compound	symmetry	system	method	remark	result
MnTe2	Pa-3	-1.5% biaxial strain in the (110) plane	MACE-MPA-0 (machine-learned potential)	-	energy relative to the unstrained cell 2.266 meV/atom; mean in-plane stress, positive in tension -0.995 GPa
Cu<sub>4</sub>O<sub>2</sub>SeS	P2	-	PBEsol	-	volume 14.2 Å³/atom
InSc<sub>2</sub>N<sub>3</sub>	I4/mmm	-	PBE	-	volume 12.1 Å³/atom
Al<sub>2</sub>BN<sub>3</sub>	P3m1	-	SCAN	-	volume 8.9 Å³/atom
beta-quartz GeO2	P6222	-	SevenNet-l3i5 (machine-learned potential)	-	energy relative to the P3221 structure 57.85 meV/atom
cubic lanthanum(III) hydride	-	+1% uniaxial strain along [110]	PBE	-	volume 10.8 Å³/atom
Cd<sub>2</sub>Ca	I4/mmm	-	AM05	without LO-TO splitting	top optical phonon 172 cm-1
LiInO	P4/mmm	-	WC	-	volume 13.5 Å³/atom